crystal, symmetry, system, functional, remark, result
NbVO5, Cm, "(010) surface, 5.5 Å film", PBE, doubtful: it includes the strain energy of another functional's geometry, surface formation energy 0.48 J/m²
fluorite-type CoSi2, Fm-3m, -, PBE, -, DOS within ~0.2 eV of EF 0.334 states/eV per atom; Fermi velocity averaged over the Fermi surface 7.575 10⁵ m/s